Simulation summary

purple plague (#225), vacancy-assisted zinc migration, substitutional on the Al site, paired with V_Al by PBEsol on r2SCAN geometries (remark: not checked against measurements) => Eb(solute–vacancy), with Eb > 0 for attraction 0.03 eV
zinc-blende AlAs (F-43m), Ge on As's site, charge +1, 2 unpaired electrons, no free-carrier scattering, 1e20 defects/cm³ by HSE06 (partly with r2SCAN force constants) + T-matrix and Boltzmann transport (remark: the same calculation in r2SCAN missed its lab check on dopants that give free carriers; the defect's scattering is probably a little low; leaves out scattering by the defect's spin or reorientation; rough, as its electronic state depends on the k-points) => average inverse relaxation time for phonon-defect scattering at 0.5 THz (force-constant change ΔK only) 0.078 ns⁻¹, average inverse relaxation time for phonon-defect scattering at 1 THz (force-constant change ΔK only) 1.8 ns⁻¹, average inverse relaxation time for phonon-defect scattering at 1.5 THz (force-constant change ΔK only) 17 ns⁻¹, average inverse relaxation time for phonon-defect scattering at 2 THz (force-constant change ΔK only) 110 ns⁻¹, average inverse relaxation time for phonon-defect scattering at 3 THz (force-constant change ΔK only) 86 ns⁻¹, average inverse relaxation time for phonon-defect scattering at 4 THz (force-constant change ΔK only) 83 ns⁻¹
amorphous Ga-Zn oxide (Ga:Zn = 5:1), O atom (of a hydroxyl; neighbours Ga at 1.86 Å (which has 5 O), Ga at 1.94 Å (5 O); H at 0.997 Å; 1.0 Å from the defect) at interstitial H (charge +1; as a hydroxyl; nearest metals Ga at 2.3 Å, Ga at 2.3 Å, Ga at 2.5 Å, Ga at 3.3 Å and Ga at 3.3 Å), 1 eV broadening, energy scale calibrated to ZnO's measured peak by r2SCAN with a full core hole (remark: not checked against measurements; a learned potential made the glass) => O K-edge absorption cross section at the 1st of 3 peaks 1.00 Mb, O K-edge XAS intensity at the top of peak 2 of 3 (as a cross section) 1.07 Mb, O K-edge absorption cross section at the 3rd of 3 peaks 0.45 Mb
amorphous InGaZnO_x (In/Ga/Zn molar ratio 1/4/1), Ga atom (with a share of the trapped electrons; neighbours O at 1.88, 1.92 and 2.06 Å; nearest metal Ga at 2.47 Å; 1.7 Å from the defect) at an O vacancy holding one H (charge -1; as H on metal; the missing O was bonded to 2 Ga and 1 Zn; nearest metals Ga at 1.3 Å, Ga at 1.7 Å, Zn at 2.1 Å, Ga at 3.0 Å and Ga at 3.5 Å) by r2SCAN (remark: not checked against measurements; a learned potential made the glass; metals trap two of the electrons, and in HSE06 such forms are almost never as stable as charge +1; without the cell's charged background, about 0.2 eV higher per unit of positive charge; with the core hole its sign may differ) => initial-state ΔBE(Ga 1s) vs. the Ga mean in the defect-free film -0.17 eV, initial-state contribution to the Ga 1s binding energy shift, referenced to the same atom with no defect present -0.03 eV
oxygen vacancy (V_O) close to the interface between amorphous SiO2 and amorphous InGaZnO4 (model 2), distance from interface 1 into the amorphous InGaZnO4: 0.5 Å by r2SCAN (remark: one site in one model; one charge is only metastable; the glass itself may hold the carrier; includes a wider rearrangement of the stack; the same calculation in HSE06 missed its lab check) => thermodynamic transition level ε(0/-2) relative to the valence band maximum of amorphous InGaZnO4 2.36 eV
CH3OH adsorbed on the Ru(10-15) surface with 1.8 preadsorbed Cp ligands per nm², cell cross-section 1.69 nm^2 by optB88-vdW//rev-vdW-DF2 (remark: the same calculation in rev-vdW-DF2 missed its lab check on clean surfaces) => binding energy to the surface (negative if bound) -0.87 eV
iridium oxide (#136), chromium diffusing interstitially by PBEsol on r2SCAN geometries (remark: not checked against measurements) => energy barrier for migration parallel to [001] 0.45 eV, migration barrier in all three dimensions 1.99 eV, transition-state solution energy of Cr, highest saddle, vs. elemental bulk Cr 1.73 eV
zinc-blende gallium arsenide (#216), defect pair of a substitutional oxygen impurity at the arsenic site and the gallium vacancy, total magnetic moment 1 μB for q = -1 and 0 μB for q = -2 by DD-r2SCAN => E(2−/−) - E_VBM 0.52 eV, E_CBM - E(2−/−) 0.83 eV
sapphire (alumina), substitutional sodium impurity at the aluminum site, total magnetic moment 2 μB for q = 0 and 1 μB for q = -1 by r2SCAN (remark: less sure for a partly filled level; this method missed its lab check) => E(−/0) - E_VBM 0.57 eV, E_CBM - E(−/0) 6.58 eV
amorphous InGaZnO_x (In/Ga/Zn molar ratio 1/2/1), O atom (bonded to 2 Ga and 1 Zn; 2.80 Å from the defect) at an O vacancy holding two H (charge +2; as one H on metal and a hydroxyl; the missing O was bonded to 2 In, 1 Ga and 1 Zn; nearest metals Zn at 2.0 Å, In at 2.2 Å, In at 2.3 Å, Ga at 2.5 Å and In at 3.4 Å) by r2SCAN (remark: not checked against measurements; a learned potential made the glass; without the cell's charged background, about 0.2 eV higher per unit of positive charge; with the core hole its sign may differ) => initial-state ΔBE(O 1s) vs. the O mean in the defect-free film 0.01 eV, initial-state contribution to the O 1s binding energy shift, referenced to the same atom with no defect present 0.07 eV
a-InZnO (In:Zn = 1:5), In atom (bonded to 5 O at 2.09 to 2.27 Å), pristine structure from quench run 3 by r2SCAN with semicore states (remark: such values missed their lab check, which had only other elements; a learned potential made the glass) => ¹¹⁵In nuclear quadrupole coupling constant (C_Q) -193 MHz
amorphous InGaZnO4 with a surface OH density of 6.9 nm⁻², O atom (in C4H13N2OSn; bonded to H and Sn; donating an H bond to O) of the adsorbed product of the step O-Sn(NMe2)3* + H2O → O-Sn(NMe2)2(OH)* + HNMe2 (earlier: Sn(NMe2)4 binds at O-H and loses NMe2 as HNMe2), surface coverage 0.86 nm⁻² by r2SCAN ΔSCF on r2SCAN+rVV10 geometries (remark: not checked against measurements; one small patch, and a learned potential made the glass; the surface is metastable, as it has a lower form; the product may have lower forms) => O 1s XPS peak shift in binding energy, referenced to O with 2 bonded H neighbours in H2O vapour -4.57 eV, O 1s XPS shift due to initial-state effects, relative to O with 2 bonded H neighbors in H2O vapor -1.27 eV, final-state contribution to the O 1s core-level shift relative to O bonded to 2 H in gas-phase H2O -3.30 eV
Cu on the Mo site at the (103)[010] symmetric tilt grain boundary in C11b MoSi2, Γ = 1/0.99 atoms/nm² by PBEsol (remark: not checked against measurements) => change in ideal work of separation per segregant atom, Rice-Wang thermodynamic model, segregant at its most favourable site on either fracture surface (negative if embrittling) -2.21 eV
aluminum nitride (#186), substitutional H on the N site at a mixed-type threading dislocation with b = a + c, b = 1/3⟨11-23⟩, line direction [0001], slip plane (1-100), lowest-energy core found, one defect every 10.0 Å along the line by HSE06 on r2SCAN geometries (remark: not checked against measurements) => equilibrium charge state q at the dislocation core for EF = E_VBM + Eg/2 2 e, most stable charge state in the bulk with the Fermi level at mid-gap 2 e, ε(+2/0) − E_VBM,bulk at the core 3.02 eV, ε(0/-2) − E_VBM,bulk at the core 3.63 eV, charge transition level ε(+2/0) in the bulk, relative to the VBM 3.15 eV, charge transition level ε(0/-1) in the bulk, relative to the VBM 4.75 eV
amorphous In-Ga-Zn oxide (In:Ga:Zn = 3:1:1), In atom (bonded to 4 O; to 5 O without the defect; 2.37 Å from the defect) at an O vacancy (charge +2; the missing O was bonded to 2 In and 2 Zn; nearest metals Zn at 2.1 Å, In at 2.2 Å, In at 2.4 Å, Zn at 3.1 Å and In at 3.8 Å) by r2SCAN (remark: not checked against measurements; a learned potential made the glass; without the cell's charged background, about 0.2 eV higher per unit of positive charge; with the core hole its sign may differ) => initial-state ΔBE(In 1s) vs. the In mean in the defect-free film 0.54 eV, initial-state contribution to the In 1s binding energy shift, referenced to the same atom with no defect present 0.37 eV
α-cristobalite SiO2(101) slab bearing 4.9 single silanols (≡Si-OH) per square nanometer of surface, band of the B-O stretch of O bonded to B and Si (mixed with the symmetric B-O stretch of OH bonded to B; one mode per cell) at the reacting site before the step B-O-H* + HfCl4 → B-O-HfCl3* + HCl (earlier: BCl3 binds at O-H and loses Cl as HCl, then H2O replaces the grafted group's Cl with OH, releasing HCl (twice)), supercell cross-section 1.6 nm² by rev-vdW-DF2 => average length of the stretching bonds 1.364 Å
osmium (#194), fluorine diffusing interstitially by r2SCAN+rVV10 on rescaled r2SCAN geometries (remark: not checked against measurements; reaching this path from the most stable site may cost more) => Em along [001] (no ZPE) 1.14 eV, migration energy Em along [001] including r2SCAN ZPE 1.08 eV
hafnium oxide (#29), defect pair of a substitutional aluminum impurity at the hafnium site and a substitutional nitrogen impurity at the oxygen site, charge +3, spin 1/2, on the O site with 3 Hf at a mean 2.10 Å, about C1 symmetry, nucleus: Al with 4 O at 1.79 to 1.89 Å, 1 N at 1.95 Å and 2 Hf at 2.89 to 2.91 Å, part of the defect, 1.95 Å from the atom with the most spin by r2SCAN on HSE06 geometries (remark: the electron may be partly the host's own) => e²qQ/h of ²⁷Al 12.6 MHz, net spin within the atom's Voronoi cell 0.016 electrons
monoclinic zirconia (#14), substitutional beryllium impurity at the zirconium site, charge -1, spin 1/2, about C1 symmetry, nucleus: O with 3 Zr at 2.10 to 2.20 Å and 1 O at 2.19 Å, 2.19 Å from the atom with the most spin by r2SCAN on HSE06 geometries (remark: this charge is never the stable one; in a test radical the isotropic part was over 25% off the all-electron value) => isotropic ¹⁷O HFCC -68.0 MHz, anisotropic ¹⁷O hyperfine coupling constant b (A∥ = a + 2b) -52.5 MHz
magnesium oxide (#225), defect pair of a substitutional gallium impurity at the magnesium site and a substitutional scandium impurity at the magnesium site, defect charge of 0 by r2SCAN => average Bader charge of 2 O atoms 1.8 Å from the defect center -1.58 e, average Bader charge of 4 Mg atoms 2.6 Å from the defect center 1.68 e, average Bader charge of 2 O atoms 2.6 Å from the defect center -1.61 e, average Bader charge of 2 O atoms 2.7 Å from the defect center -1.63 e, average Bader charge of 2 O atoms 3.3 Å from the defect center -1.61 e, average Bader charge of 2 O atoms 3.4 Å from the defect center -1.63 e
clean C54-TiSi2(001), O atom (bonded to C, and to Si and Ti of the surface; one of 2 alike) of intact adsorbed Mo(CO)6, surface coverage 0.64 nm⁻² by r2SCAN ΔSCF on r2SCAN+rVV10 geometries (remark: its lab check passed, but had no case like this; the thin slab distorts; the surface is metastable, as it has a lower form; at best metastable, as a reacted form is lower) => O 1s binding energy (referenced to the Fermi level, calibrated to one measured line) 531.69 eV
orthorhombic antimony selenide, interstitial nickel, chemical potentials referenced to the elemental phases by r2SCAN+rVV10 with HSE06 band edges (remark: a lower state may be missing; not checked against measurements) => formation energy with the Fermi level at midgap 0.51 eV, thermodynamically stable charge state at EF = E_VBM + Eg/2 0.00 e
reaction Cu(hfac)(cod)* → Cu(cod)* + hfac* on Al-terminated θ-CuAl2(001) precovered with 13.7 H per nm², 1.83 nm² cell, cod: 1,5-cyclooctadiene, hfac: hexafluoroacetylacetonate by harmonic transition-state theory on rev-vdW-DF2 (remark: this method missed its lab check on clean surfaces' barriers; the surface itself rearranges; the layer rearranges into a higher form than its reference, and a lower one may exist; an adsorbed state may be short-lived; it may split as it lands; the barrier may be too high, as the path starts above the reactants' lowest state; the saddle has no imaginary mode on a rigid slab; may include a further rebuilding of the surface; may be too fast, as any rise to the separated fragments isn't counted) => log10 k_fwd (s⁻¹) at 200 °C 6.3, log10 k_fwd (s⁻¹) at 300 °C 7.3, log10 k_fwd (s⁻¹) at 400 °C 8.0
parallel bilayer of ZnBr2 in the CdI2 structure on ZrS2, stacking AbC–BcA, site order bottom to top, uppercase = anion, coherently strained layers by rev-vdW-DF2 (remark: not checked against measurements; sensitive to the choice of valence shells) => relative energy with respect to AbC AbC stacking 12.34 meV per unit cell, interlayer distance between facing atomic planes 3.165 Å
NbAl3 (I4/mmm), Ga migration by the vacancy mechanism, on Al's site, paired with a vacancy of Al by PBEsol on r2SCAN geometries (remark: not checked against measurements) => Eb(solute–vacancy), with Eb > 0 for attraction 0.00 eV
wurtzite gallium nitride, defect pair of a substitutional magnesium impurity at the gallium site and a substitutional zinc impurity at the gallium site, total magnetic moment 2 μB for q = 0 and 1 μB for q = -1 by DD-r2SCAN (remark: such values missed their lab check) => vertical emission energy for radiative electron capture at charge state 0 3.05 eV, E_abs for hole photoemission to the valence band from q = 0 (vertical) 0.64 eV
CHCHCC(a) → CHCC(a) + CH(a), Ti5Si3(0001), Si/Ti termination by r2SCAN+rVV10//rev-vdW-DF2 (remark: the same calculation in rev-vdW-DF2 missed its lab check; run without spin, with rev-vdW-DF2's change with spin added; the program warned about an electronic state; a much lower path may exist) => activation energy from the adsorbed reactant 1.62 eV
bare Rh(111), surface Rh atom (bonded to 9 Rh, and to Cl of the adsorbate; level with the adsorbate-free surface's top heavy atom; one of 6 alike) beside intact adsorbed WCl6, coverage 1.01 per nm² by r2SCAN on r2SCAN+rVV10 geometries (remark: at best metastable, as a reacted form is lower) => Bader atomic charge q(Rh) in the electronic ground state 0.07 e, Bader charge of Rh with the core hole (hole charge included) -0.06 e, range (max − min) of Rh 3d5/2 shifts over like atoms in the initial-state approximation 0.14 eV
4H-silicon carbide, defect pair of a substitutional arsenic impurity at the silicon site and a substitutional titanium impurity at the silicon site, ground-state structure at each charge state q by DD-r2SCAN (remark: the pair may not be bound; not checked against measurements) => E(0/+) - E_VBM 2.63 eV, dε(+1/0)/dP, referenced to the VBM 12 meV/GPa, d[EC − ε(+1/0)]/dP -9 meV/GPa
gaseous PH(OMe), name: hydrido(methoxo)phosphorus by G0W0@ωB97X-D3(BJ)//ωB97X-D3(BJ) (remark: not checked against measurements) => negative of the energy of occupied level 13 relative to vacuum, counted from the highest, degenerate levels grouped 23.3 eV, negative of the energy of occupied level 14 relative to vacuum, counted from the highest, degenerate levels grouped 32.0 eV
amorphous InGaZnO_x (In/Ga/Zn molar ratio 1/3/2), O atom (of a hydroxyl; neighbours Ga at 1.88 Å (which has 5 O), Zn at 2.10 Å (5 O); H at 0.971 Å; 0.97 Å from the defect) at an O vacancy holding two H (charge +2; as one H on metal and a hydroxyl; the missing O was bonded to 1 Ga and 3 Zn; nearest metals Zn at 1.8 Å, Zn at 1.9 Å, Ga at 2.2 Å, Zn at 2.9 Å and Ga at 3.3 Å) by r2SCAN (remark: such values missed their lab check; a learned potential made the glass) => C_Q(¹⁷O) -6.43 MHz, quadrupolar asymmetry 0.78
a C dangling bond (backed by three Si) with added F near the interface of SiO2 on the polar faces of 4H-SiC (model 2), 1.0 Å into the 4H-SiC from interface 2, the C face, (000-1), of 4H-SiC against SiO2 by r2SCAN (remark: one site in one model; the site was built around H, so may be tight; a lower structure may be missing; not checked against measurements) => passivation energy E_pass vs. F2 molecules at EF = Ev + Eg/2 of 4H-SiC (exothermic if negative) -2.61 eV, ΔE_pass for HF → 1/2 H2 passivation (exothermic < 0), EF at midgap of 4H-SiC 0.21 eV